He migration by the interstitial mechanism in C54 TiSi2 [Fddd] (path: the lowest for long-range travel) was studied in RPBE (remark: a rival form or path lies close; not checked against measurements), where its ΔP_min, lowest principal value of the transition-state elastic dipole tensor less the orientational average of the ground-state one (P > 0 for expansion) equals -2.8 eV, its middle principal value of the elastic dipole difference between the transition state and the orientational average of the ground state, positive for expansion equals 1.6 eV and its highest principal value of the activation elastic dipole tensor (saddle point minus orientation-averaged ground state, positive for expansion) equals 4.9 eV.
Within ωB97M-V/SMD//B3LYP-D4 with no outer waters, aqueous [Zr(CH3O3S)(OH)3(H2O)2] (distorted octahedral, singlet, ligand bound by 1 sulfuryl O; ligand, in any protonation state: methanesulfonate) is found to have a Wiberg bond order from Zr to the ligand's sulfuryl O of 0.41, a lowest Zr–OH Wiberg bond index of 0.88, a largest Zr–hydroxide Wiberg bond order of 0.92, a smallest Wiberg bond order among the Zr–OH2 bonds of 0.27 and a greatest Zr–Ow Wiberg index among the water ligands of 0.30.
Within r2SCAN+rVV10//rev-vdW-DF2, the reaction Ru(EtCp)(dmpd)* → Ru(EtCp)* + dmpd* on Ru(0001) precovered with 0.6 (EtCp) per nm² (1.59 nm² cell, dmpd: 2,4-dimethylpentadienyl) (remark: the same calculation in rev-vdW-DF2 missed its lab check on clean surfaces' barriers; only an estimate, as no saddle converged; the clean surface's value is doubtful) is found to have a transition-state energy relative to that on the clean surface, both referenced to the gas phase of 0.35 eV.
Within binary-encounter-Bethe (BEB) theory on Hartree-Fock orbitals with an ωB97M-V threshold, gaseous MoCl3(OMe) (name: trichloro(methoxo)molybdenum) (remark: not checked against measurements; Hartree-Fock's electronic state may differ from DFT's) is found to have a maximum total ionisation cross section by electron impact of 16.8 Å² and an electron energy at which the ionization cross section peaks of 78 eV.
Within r2SCAN on HSE06 geometries, the Al-Cu pair (Al_Si–Cu_i) in alpha-quartz SiO2 (charge +1, spin 1/2, about C1 symmetry, nucleus: O with 2 Si at 1.68 Å and 1 Cu at 1.92 Å, 1.92 Å from the atom with the most spin) is found to have a ¹⁷O NQCC of 5.12 MHz and a site spin magnetisation (Voronoi-cell integration) of 0.043 electrons.
Within HSE06, As on Hf's site in monoclinic HfO2 [P21/c] (charge -1) is found to have a d(As–O) for the 5th nearest O atom of 2.57 angstrom, a bond-stretching force constant k between As and its 5th closest O atom of -1.4 eV/Å², a d(As–O) for the 6th nearest O atom of 2.58 angstrom, a bond-stretching force constant k between As and its 6th closest O atom of -1.0 eV/Å², a d(As–O) for the 7th nearest O atom of 2.67 angstrom and a bond-stretching force constant k between As and its 7th closest O atom of -0.9 eV/Å².
the reaction Co(C2H5)Cl* + H* → CoCl* + C2H6* on Al/Co-terminated CoAl(110) was studied in r2SCAN+rVV10//rev-vdW-DF2 (remark: the same calculation in rev-vdW-DF2 missed its lab check; the energy of spin polarization is rev-vdW-DF2's; the program warned about an electronic state; only an estimate, as no saddle converged; the slab's lower magnetic state isn't used), where its ETS − EIS, with the reactants adsorbed separately as the initial state equals 0.47 eV.
An ordered monolayer of the alkyne C14H26 (R-C≡CH → RCC* + ½ H2, R = dodecyl) on bare Mo(110) substrate was studied in rev-vdW-DF2 (remark: not checked against measurements; a small difference, which magnifies errors), where its reaction energy ΔEr per molecule inserted into the monolayer (from 3.58 to 4.09 molecules/nm², negative if downhill) equals -3.7 eV and its reaction energy ΔEr per molecule inserted into the monolayer (from 4.09 to 4.77 molecules/nm², negative if downhill) equals -4.2 eV.
Within PBEsol + Boltzmann transport with a constant relaxation time, Lu8Te [P-62m] (r2SCAN structure) (remark: the same calculation in r2SCAN missed its lab check on Hall coefficients for a constant mean free path; a component's sign depends on the scattering that is assumed; so anisotropic that a polycrystal's value can lie far from the mean) is found to have a 295 K ordinary Hall coeff. (low field, B along a, − for electrons, + for holes) of -4.43 ×10⁻¹⁰ m³/C, a low-field ordinary Hall coefficient RH at 295 K for B ∥ c of -35.7 ×10⁻¹⁰ m³/C and an orientationally averaged weak-field ordinary Hall coefficient at 295 K of -14.9 ×10⁻¹⁰ m³/C.
Interstitial Ti in rhombohedral YOF [R-3m] was studied in r²SCAN (remark: the spin is unsure; a lower state may be missing), where its Ti site-projected magnetic moment inside the PAW augmentation sphere, defect charge +2 equals 1.57 μ_B and its Ti site-projected magnetic moment inside the PAW augmentation sphere, defect charge +1 equals 0.81 μ_B.
antipolar orthorhombic Hf0.5Zr0.5O2 (space group Pbca) in which vanadium substitutes for 12.5% of the cations and nitrogen for 6.25% of the anions (stress-free, Hf14Zr14V4O60N4 SQS supercell, one configuration) was studied in r2SCAN+rVV10 (remark: not checked against measurements), where its smallest pseudocubic lattice constant equals 4.969 angstrom, its intermediate pseudocubic lattice parameter equals 5.044 angstrom and its long-axis lattice parameter of the pseudocubic cell equals 5.201 angstrom.
B20 PtAl [P213] (geometry optimized at the r²SCAN level) was studied in r²SCAN, where its ballistic-limit conductance per cross-sectional area, current crossing the (001) plane equals 0.203 ×10¹⁵ S/m², its ballistic-limit conductance per cross-sectional area, current crossing the (110) plane equals 0.198 ×10¹⁵ S/m² and its ballistic-limit conductance per cross-sectional area, current crossing the (111) plane equals 0.203 ×10¹⁵ S/m².
Within scalar-relativistic CCSD(T), a neutral Zr atom interacting with a neutral Xe atom in vacuum (for the lowest-energy unrestricted determinant found) (remark: unlike r2SCAN's) is found to have a twice the total spin projection (2S_z) at 1.6 Å of 2, a twice the total spin projection (2S_z) at 2.2 Å of 2, a twice the total spin projection (2S_z) at 2.4 Å of 2, a twice the total spin projection (2S_z) at 2.6 Å of 2, a twice the total spin projection (2S_z) at 2.8 Å of 2 and a twice the total spin projection (2S_z) at 3 Å of 2.
Within PBEsol ΔSCF on r2SCAN+rVV10 geometries, an F atom (bonded to Ti) of intact adsorbed TiF4 on bare RuAl(110) surface (adsorbate coverage of 1.00 per nm²) (remark: its lab check passed, but had no case like this) is found to have a BE(F 1s) relative to the Fermi edge with single-line experimental calibration of 683.99 eV.
An O atom (bonded to 2 In and 1 Zn; 3.11 Å from the defect) at interstitial H (charge +1; as a hydroxyl; nearest metals Zn at 2.4 Å, In at 2.5 Å, In at 2.7 Å, Ga at 3.0 Å and In at 3.0 Å) in amorphous In-Ga-Zn oxide (In:Ga:Zn = 3:1:2) was studied in r²SCAN (remark: not checked against measurements; a learned potential made the glass; without the cell's charged background, about 0.2 eV higher per unit of positive charge; with the core hole its sign may differ), where its O 1s XPS binding energy shift (initial-state approximation) referenced to the mean of all O sites in the defect-free film equals -0.58 eV and its defect-induced initial-state shift in the O 1s binding energy of the same atom equals 0.14 eV.
Within r2SCAN+rVV10, a shorted ferroelectric capacitor with P4mm PbTiO3(001) meeting the terminal Co plane of CoAl(001) at both interfaces (thickness 17 cation planes, terminated by PbO, CoAl in the CsCl structure strained to match the ferroelectric, abrupt junctions, single-domain state, plane 1 at the interface that P points away from) (remark: not checked against measurements) is found to have an out-of-plane polar cation–anion displacement δz in cation plane 13 of 0.41 angstrom, an out-of-plane polar cation–anion displacement δz in cation plane 14 of 0.31 angstrom, an out-of-plane polar cation–anion displacement δz in cation plane 15 of 0.38 angstrom, an out-of-plane polar cation–anion displacement δz in cation plane 16 of 0.34 angstrom and an out-of-plane polar cation–anion displacement δz in cation plane 17 of 0.08 angstrom.
t-phase (P42/nmc) ZrO2 with an uncompensated O-vacancy concentration of 1.56% of O sites (lattice-matched to the (111) plane of the polar phase at -2% biaxial strain, in its own lowest-energy orientation, Zr32O63 supercell) was studied in r2SCAN+rVV10 (remark: not checked against measurements), where its calculated E_gap (counting any defect levels) equals 1.5 eV.
Fe on B's site in BN [F-43m] (neutral, 5 unpaired electrons, 1e20 defects/cm³) was studied in HSE06 (partly with r2SCAN force constants) + T-matrix and Boltzmann transport (remark: the same calculation in r2SCAN missed its lab check; leaves out scattering by the defect's spin or reorientation), where its average mass-only phonon-defect scattering rate at 3 THz equals 0.33 ns⁻¹, its average mass-only phonon-defect scattering rate at 4 THz equals 1.2 ns⁻¹, its average mass-only phonon-defect scattering rate at 6 THz equals 11 ns⁻¹, its average mass-only phonon-defect scattering rate at 8 THz equals 100 ns⁻¹, its average mass-only phonon-defect scattering rate at 12 THz equals 170 ns⁻¹ and its average mass-only phonon-defect scattering rate at 16 THz equals 71 ns⁻¹.
Within rev-vdW-DF2, HCl adsorbed on Pt(111)-(2×2)-O with 0.25 ML O in fcc hollows (adsorbed without dissociation, 0.94/nm²) (remark: not checked against measurements; at best metastable, as a reacted form is lower in r2SCAN+rVV10) is found to have an Ead (negative values indicate attraction to the surface) of -0.36 eV.
(111) cleavage with Li occupying interstitial sites on the fracture plane in Si [Fd-3m] (Li coverage 1.95 atoms nm⁻² or 1 per 4 primitive 1×1 cells of the plane, no net cell charge, cut through a 2.36 Å interlayer gap, Li embedded in the bulk before separation) was studied in r²SCAN (remark: on a k-mesh that may miss the band edges), where its calculated band gap including any defect levels equals 0.00 eV.
the oxidation by H2O2(aq) combined with H3O⁺ of the gallium-arsenic bond in the Ga(OH)2(H2O)-AsH2 cluster used to model GaAs (+3 explicit H2O, [preassociated etchant] = 1 M, stepwise oxidation) was studied in PBE0-D3(BJ)/SMD//B3LYP-D4 (remark: this method missed its lab check; B3LYP-D4 and ωB97M-V disagree, so the saddle may be misplaced; the metal has fewer neighbors than in many solids, so may react far more easily than its film; the metal may hold too few waters; ωB97M-V's barriers on metals are below measured ones), where its Gibbs free energy barrier at 25 °C (largest rise from the reactants or any preceding minimum) equals 97.0 kJ/mol and its log10 of the Eyring rate constant per bond (s⁻¹) at 25 °C and 1 M preassociated etchant equals -4.2.
Ge replacing In in Al1 As4 In3 [P-43m] (ordered phase of the alloy) was studied in r2SCAN+rVV10 with HSE06 band edges + a hydrogenic model with r2SCAN's band mass (remark: spin-orbit coupling matters here, and is left out; this method missed its lab check), where its (0/+) thermodynamic transition level above the valence band edge equals 1.03 eV and its (0/+) thermodynamic transition level below the conduction band edge equals 0.00 eV.
An O atom (bonded to 2 In, 1 Ga and 1 Zn at 1.91 to 2.41 Å) in glassy InGaZnO4 (quenched, defect-free, sample ID 3) was studied in r2SCAN with semicore states (remark: such values missed their lab check; a learned potential made the glass), where its NQCC C_Q for ¹⁷O equals -2.24 MHz.
Within r2SCAN+rVV10, the reaction O-H* + AlMe3 → O-AlMe2* + CH4 (AlMe3 = trimethylaluminium) at a full inhibitor layer of acetic acid (bound by AcOH + OH* → C2H3O2* + H2O; 5.4 per nm²) on amorphous Al2O3 with 7.2×10¹⁴ OH/cm² (in-plane cell area 1.11 nm²) (remark: not checked against measurements; from a constrained structure, not a true saddle; one patch of a glass that a learned potential made; the reference layer relaxed to a lower form; the slab has a lower form) is found to have an apparent activation energy relative to the separated reactants of -0.03 eV, a reaction barrier from the adsorbed state of 1.31 eV and a ΔETS, inhibited minus uninhibited surface, each at its best site of 1.50 eV.
Within r2SCAN+rVV10, polar orthorhombic (Pca21) HfO2 with Zr on 75% of the cation sites (stress-free, one quasi-random Zr24Hf8O64 cell, single domain, axis 1 the long one and 3 along the polarization as counted from fluorite) (remark: not checked against measurements) is found to have a C11 of 388 GPa, a C22 of 397 GPa, a C33 of 383 GPa, a C23 of 129 GPa, a C13 of 113 GPa and a C12 of 151 GPa.
Within rev-vdW-DF2//r2SCAN+rVV10, the reaction F* + H* → HF(g) (recombinative desorption) at the two atoms of one dimer (Ge-F and Ge-H) on otherwise unpassivated Si(001)-(2×1) (in-plane supercell area 2.36 nm²) (remark: r2SCAN+rVV10 missed its lab check on barriers) is found to have an activation energy of 1.51 eV and an Ea,rev (from adsorbed products) of 0.42 eV.
bond cleavage in Ta(NH2)Br* yielding Ta(NH2)* + Br* on ε-TaN(10-11) terminated by N atoms was studied in rev-vdW-DF2, where its breaking Ta-Br bond distance at the TS equals 3.09 angstrom, its magnitude of the TS imaginary frequency with the slab atoms held fixed equals 30 cm⁻¹, its net Bader charge on the adsorbate in the activated complex equals 0.34 e and its ZPE correction to Ea,fwd equals -0.06 eV.
Within r2SCAN with semicore states, an O atom (bonded to 2 Ga and 1 Zn at 1.84 to 1.98 Å) in amorphous oxide of Ga and Zn in the atomic ratio 5:1 (quenched, defect-free, sample ID 1) (remark: such values missed their lab check; a learned potential made the glass) is found to have a NQCC C_Q for ¹⁷O of 6.11 MHz.
Cu(hfac)2 adsorbed on Al-terminated θ-CuAl2(001) precovered with 21.9 Cu per nm² (1.83 nm² cell, hfac: hexafluoroacetylacetonate) was studied in rev-vdW-DF2 (remark: the surface itself rearranges; the layer rearranges into a lower form than its reference; it may split as it lands; the layer is metastable), where its longest intra-adsorbate C-F bond length equals 1.36 angstrom.
Within r2SCAN+rVV10, an As dangling bond (backed by one As, one Ga and one In) near the interface of Al2O3 on As-terminated In0.5Ga0.5As(001) (1.3 Å into the In0.5Ga0.5As from interface 1, the upper As-terminated (001) face of In0.5Ga0.5As against Al2O3, total charge 0, reaction: As-H + HF → As-F + H2) (remark: one path at one site in one model; an end point may not be fully relaxed; more than one step, with one saddle converged; the path dips below its start; not checked against measurements) is found to have a forward reaction barrier of 1.33 eV.
Within RPBE//rev-vdW-DF2, the reaction Al(CH2CHCH2)(N(CH3)2)2* → Al(CH2CHCH2)(N(CH3)2)* + N(CH3)2* on Al/Rh-terminated RhAl(110) (remark: this method puts whole depositions too far uphill) is found to have a ΔE_rxn (species adsorbed separately) of 0.15 eV.
bare m-ZrO2(-111) with adsorbed SiH2I2 (adsorbed without dissociation, 0.75/nm²) was studied in HSE06-D3//r2SCAN+rVV10 (remark: not checked against measurements; partly dissociated, with a bond stretched by over 18%; at best metastable, as a reacted form is lower in r2SCAN+rVV10), where its Ead (negative values indicate attraction to the surface) equals -2.39 eV.